Co1 Na1 O2 (space group Pmmn, orthorhombic), uniaxial strain ∥ [001]: +2%, transverse dimensions constant by MACE-MPA-0+D3(BJ) (machine-learned potential) -> E_strained − E_unstrained 2.155 meV per atom, uniaxial normal stress (compression negative) 3.200 GPa
Ag1 Li1 Ni3 O8 Sb1 (space group R3m, rhombohedral) by DFT-PBE -> density of electronic states g(E) within roughly 0.4 eV on either side of the Fermi level 0.383 states/eV per atom, spin polarization near the Fermi level 86.76 %, max. atomic spin moment m_s 0.808 Bohr magnetons
Ba1 Cu1 F1 O1 (space group P4/nmm, tetragonal) by DFT-PBE (remark: doubtful) -> hole effective mass (harmonic mean over directions) 3.952 m₀
CoAgCu2 (space group R3m) by SevenNet-l3i5 (machine-learned potential) -> K_0 138 GPa
C6 Si5 Sn1 (space group P3m1, trigonal), -1.5% [0001] uniaxial strain by HSEsol -> calculated band-gap energy 1.53 eV
Ag3 C3 Ga2 In1 (space group P-62m, hexagonal) by DFT-PBEsol -> atomic volume 15.8 Å^3/atom
Cd3 Cu2 P10 (space group R3m, rhombohedral) by DFT-PBEsol -> unit cell dimension a 7.386 Å, unit cell dimension c 17.96 Å, theoretical density 4.544 g/cm³, mean nearest-neighbor separation 2.274 Å, shortest P nearest-neighbour distance 2.184 Å, first-shell P bond distance (max.) 2.300 Å
O8 Ti1 V1 W2 (space group Immm, orthorhombic) by DFT-HSE06 (remark: not the ground state) -> magnetization M 0.25 μB/atom
SnGeSe4, sheet by SCAN -> electron affinity χ 5.56 eV
Pt1 Te4 V1 (space group P2/m, monoclinic), -2% equibiaxial strain in (001) by DFT (LDA) -> magnetization M 0.26 μB/atom
ordered Ga0.5Al0.5Sb (space group F-43m, cubic) by DFT-PBEsol -> heat of formation -0.11 eV per atom
ordered Cd0.5Mg0.5Te (space group P3m1, trigonal), (0001) in-plane biaxial strain of +1.6%, no out-of-plane cell relaxation by PBE+D3(BJ) -> CBM effective mass 0.12 m₀